Calculated properties

[r²SCAN+U] RbPu(AsO4)2 (C2/m): magnetisation = 0.16 T
[r²SCAN] TiNb2O7 (#1): elastic constant (C45) = 0.0 GPa, elastic constant (C46) = 0.0 GPa, elastic constant (C56) = -0.8 GPa
[r²SCAN] Rh3Pt3B2 (#63): plasma frequency = 4.60 eV, rms Fermi velocity = 4.07 ×10⁵ m/s, resistivity times mean free path = 10.9 ×10⁻¹⁶ Ω m², lowest plasma frequency = 3.20 eV, highest plasma frequency = 6.27 eV, resistivity times mean free path along best axis = 6.01 ×10⁻¹⁶ Ω m²
[r²SCAN] Ru4Ga3B2 (#123): volume = 11.9 Å³ per atom
[r²SCAN] Rh5Pt (Amm2): states at the Fermi level per eV per atom of its element (Rh 4d) = 1.74, states at the Fermi level per eV per atom of its element (Pt 5d) = 1.14
[r²SCAN] Bi5Rh2O12 (#12): resistivity times mean free path along worst axis = 144 ×10⁻¹⁶ Ω m²
[r²SCAN] BaCu3InS4 (#40): field gradient Vzz (Ba) = 6.44 ×10²¹ V/m², field gradient's asymmetry (Ba) = 0.29, quadrupole coupling size (Ba) = 36.7 MHz, highest NQR line (Ba) = 18.6 MHz, field gradient Vzz (In) = -6.68 ×10²¹ V/m², field gradient's asymmetry (In) = 0.36
[HSE06] Ba2Ag5AmS6 (C2/m): calculated least direct gap = 1.58 eV